First-principles data

At the PBEsol ΔSCF on r2SCAN+rVV10 geometries level, a surface Ta atom (bonded to 14 Ta, and to N of the adsorbate; 2.2 Å below the adsorbate-free surface's top heavy atom) beside adsorbed atomic N on pristine tantalum (110) substrate (coverage 0.81 per nm²) shows a Ta 4f7/2 binding energy (referenced to the Fermi level, calibrated to one measured line) of 21.98 eV and a Ta 4f7/2 binding energy shift relative to the substrate peak of 0.42 eV.
At the RPBE ΔSCF on r2SCAN+rVV10 geometries level, a surface Ta atom (bonded to H and 3 N, and to C and Si of the adsorbate; 0.1 Å above the adsorbate-free surface's top heavy atom) beside reacted SiMe3(NMe2) (split into C4H12NSi (on Ta), CH2 (on Ta) and H (on Ta)) on bare θ-TaN(0001), ending in Ta (coverage 1.12 per nm²) (remark: its lab check passed, but had no case like this; the surface is metastable, as it has a lower form; its calibration, in a metal, may not carry over; other products may be lower) shows a Ta 4f7/2 binding energy (referenced to the Fermi level, calibrated to one measured line) of 22.64 eV.